Computed values

| formula | space group | case | functional | remark | result |
|---|---|---|---|---|---|
| Hg2STe | R3m | - | DFT-r2SCAN | doubtful | formation enthalpy -0.15 eV atom⁻¹ |
| Sn4Se5S3 | Cm | sheet, 2 layers | HSE06@PBE | doubtful | VBM depth below vacuum 6.50 eV |
| Zr2TaNbN4 | Pmm2, No. 25 | Sc_Zr (site 1 of 2), 12.5% Sc doping | LAK | - | density of states N(E) averaged over approximately E_F ± 0.4 eV 0.327 states/eV per atom |
| Zn2Zr4NiPdIn2 | Amm2, No. 38 | - | DFT-PBE | - | ρ_calc 7.772 g cm⁻³; mean nearest-neighbour distance 2.679 angstrom; a-axis lattice constant 3.469 angstrom; b lattice parameter 10.46 angstrom; unit-cell edge length c 10.49 angstrom; mean bond length at the Ni site for 9-fold coordination 2.734 angstrom |
| In2AlGaO6 | R3, No. 146 | - | DFT-PBEsol | - | volume per atom 10.6 Å^3/atom |
| In5PAs4 | R3m, No. 160 | - | MACE-MPA-0 (machine-learned potential) | - | formation enthalpy -0.24 eV atom⁻¹ |
| orthorhombic PbCl2 | - | neutral V_Cl (3-fold site), simulation box of 24 atoms | PW91 | - | cell spin magnetic moment 0.999 Bohr magnetons; largest local spin magnetic moment μ_spin 0.221 Bohr magnetons |
| cubic double perovskite Ba2CaMoO6 | - | (110)-oriented surface, 6.0 Å thick | vdW-DF | - | VBM depth below vacuum 4.60 eV |
| ScTaGe4 | F222, No. 22 | (110)-oriented surface, 4.4 Å thick | DFT-r2SCAN | - | density of states N(E) averaged over approximately E_F ± 0.2 eV 0.536 states/eV per atom |
| TaW2CN2 | Cm | P substituting for N (next to 3 Ta and 3 W), 16.7% P | DFT-PBE | - | density of states N(E) averaged over approximately E_F ± 0.4 eV 0.283 states/eV per atom |
| BiSb3Te6 | Cm, No. 8 | two-dimensional (2D) nanosheet, 1-layer slab | PBE+D3(BJ) | - | cleavage energy 0.46 J m⁻² |
| ThReB4 | Cmmm, No. 65 | - | DFT-PBEsol | - | formation enthalpy -0.59 eV atom⁻¹ |
| IrRhAl2 | P4/mmm, No. 123 | (110)-oriented surface, 4.2 Å thick | DFT-PBEsol | - | work function 4.98 eV |
| Ta2WMoC4 | Amm2 | - | DFT-PBEsol | - | a-axis lattice constant 2.952 angstrom; b lattice parameter 5.687 angstrom; unit-cell edge length c 10.25 angstrom |
| MgSc7 | P-6m2 | - | DFT (LDA) | - | ρ_calc 3.148 g cm⁻³; mean nearest-neighbour distance 3.114 angstrom; a-axis lattice constant 6.412 angstrom; unit-cell edge length c 5.023 angstrom; mean bond length at the Sc site for 12-fold coordination 3.162 angstrom; mean bond length at the Mg site for 12-fold coordination 3.168 angstrom |
| MgCdZnO3 | Cm, No. 8 | - | DFT-PBEsol | - | theoretical energy band gap 0.82 eV |